{"formula": "NbW₈", "sg": "I4/mmm, #139", "case": "(100) facet, 9.5 Å film", "xc": "DFT-r2SCAN", "average DOS within approximately ±0.2 eV of the Fermi level [states/eV per atom]": 0.660}
{"formula": "AgAuCuPd", "sg": "P4mm, #99", "case": "(110) facet, 6.1 Å film", "xc": "DFT (LDA)", "remark": "doubtful", "average DOS within approximately ±0.2 eV of the Fermi level [states/eV per atom]": 0.320}
{"formula": "HfS₂Se₂Ta", "sg": "Cm, #8", "case": "2D slab, 2 layers", "xc": "HSEsol", "average DOS within approximately ±0.2 eV of the Fermi level [states/eV per atom]": 0.309}
{"formula": "PdPt₂Ti₂", "sg": "P4/mbm, #127", "xc": "DFT-r2SCAN", "average DOS within approximately ±0.2 eV of the Fermi level [states/eV per atom]": 0.580}
{"formula": "Ge₂RuZr₂", "sg": "P4/mbm, #127", "case": "(100) facet, 9.7 Å film", "xc": "DFT-PBEsol", "average DOS within approximately ±0.2 eV of the Fermi level [states/eV per atom]": 0.707}
{"formula": "Co₂Ge₂La₂N", "sg": "C2/m, #12", "xc": "DFT-PBEsol", "average DOS within approximately ±0.2 eV of the Fermi level [states/eV per atom]": 0.836, "isotropic shear modulus μ (Hill approximation) [GPa]": 49.46, "isotropic Young's modulus in the Voigt–Reuss–Hill (VRH) scheme [GPa]": 128.0, "Poisson's ratio (Hill)": 0.294, "longitudinal sound speed in the polycrystalline material [km/s]": 4.725, "shear sound speed (polycrystalline) [km/s]": 2.553}
{"formula": "ordered CaGa₁.₅Al₀.₅", "sg": "Cm, #8", "case": "(010) facet, 6.7 Å film", "xc": "OFR2", "remark": "doubtful", "average DOS within approximately ±0.2 eV of the Fermi level [states/eV per atom]": 0.540}
{"formula": "MgS₃Y₂", "sg": "P3̄m1, #164", "case": "(101̄0) facet, 9.8 Å film", "xc": "DFT (LDA)", "remark": "doubtful", "average DOS within approximately ±0.2 eV of the Fermi level [states/eV per atom]": 0.480}
{"formula": "Cu₂Mg₃Rh", "sg": "P3̄m1, #164", "case": "(101̄0) facet, 15.2 Å film", "xc": "r2SCAN+D3(BJ)-ATM", "average DOS within approximately ±0.2 eV of the Fermi level [states/eV per atom]": 0.373}
{"formula": "Nb₈Ru", "sg": "I4/mmm, #139", "xc": "WC", "average DOS within approximately ±0.2 eV of the Fermi level [states/eV per atom]": 0.915}
{"formula": "LaRh₄Sc₅", "sg": "P4/mmm, #123", "case": "(101) facet, 12.6 Å film", "xc": "optB88-vdW", "remark": "doubtful", "average DOS within approximately ±0.2 eV of the Fermi level [states/eV per atom]": 0.722}
{"formula": "Sc4FeBi", "sg": "C2/c", "case": "(010) surface, 12.4 Å film", "xc": "optB88-vdW", "average DOS within approximately ±0.2 eV of the Fermi level [states/eV per atom]": 1.079}
{"formula": "Au₆GaMg₅", "sg": "Immm, #71", "case": "(001) facet, 20.8 Å film", "xc": "DFT-PBEsol", "average DOS within approximately ±0.2 eV of the Fermi level [states/eV per atom]": 0.270}
{"formula": "Al₃Cu₄", "sg": "R3m, #160", "case": "(112̄0) facet, 4.1 Å film", "xc": "DFT-HSE06", "remark": "doubtful", "average DOS within approximately ±0.2 eV of the Fermi level [states/eV per atom]": 0.275}
{"formula": "B2 IrYb", "case": "(110) facet, 6.9 Å film", "xc": "N12", "remark": "doubtful", "average DOS within approximately ±0.2 eV of the Fermi level [states/eV per atom]": 1.113}
{"formula": "Pd₄W", "sg": "I4/m, #87", "xc": "DFT-r2SCAN", "average DOS within approximately ±0.2 eV of the Fermi level [states/eV per atom]": 0.701}
{"formula": "AuIrTi₄", "sg": "P4/mmm, #123", "xc": "DFT-r2SCAN", "average DOS within approximately ±0.2 eV of the Fermi level [states/eV per atom]": 0.452}
{"formula": "IrRh₂Ta₃", "sg": "P4/mmm, #123", "xc": "HISS", "average DOS within approximately ±0.2 eV of the Fermi level [states/eV per atom]": 0.625}
{"formula": "Ba₅Sr₂", "sg": "R3̄m, #166", "case": "(112̄0) facet, 3.4 Å film", "xc": "DFT-r2SCAN", "average DOS within approximately ±0.2 eV of the Fermi level [states/eV per atom]": 2.541}
{"formula": "GaInZn", "case": "(001) thin film, about 12 Å thick (on the ordered crystal's own axes)", "xc": "DFT-PBEsol", "remark": "doubtful", "average DOS within approximately ±0.2 eV of the Fermi level [states/eV per atom]": 0.368}
{"formula": "MoRu4Co", "sg": "P-6m2", "case": "(11-20) surface, 8.1 Å film", "xc": "r2SCAN+rVV10", "average DOS within approximately ±0.2 eV of the Fermi level [states/eV per atom]": 1.025, "degree of spin polarisation around EF [%]": 1.48, "largest atomic spin magnetic moment [μ_B]": 2.114}
{"formula": "AgAl₂Ti", "sg": "P4mm, #99", "xc": "MS-B86bl", "average DOS within approximately ±0.2 eV of the Fermi level [states/eV per atom]": 0.519, "avg. Fermi velocity vF [10⁵ m/s]": 4.091}
{"formula": "Ag₂AuIn", "sg": "I4̄m2, #119", "case": "(100) facet, 4.2 Å film", "xc": "DFT-PBEsol", "remark": "doubtful", "average DOS within approximately ±0.2 eV of the Fermi level [states/eV per atom]": 0.301}
{"formula": "AlB2", "sg": "P6/mmm", "case": "(10-11) surface, 14.2 Å film", "xc": "DFT-r2SCAN", "average DOS within approximately ±0.2 eV of the Fermi level [states/eV per atom]": 0.079}